* InSe, sheet: r2SCAN+D3(BJ) (remark: doubtful: it includes the strain energy of another functional's geometry) ΔHf -0.61 eV per atom
* ThSiTe (space group I4/mmm): r²SCAN ΔHf -1.02 eV per atom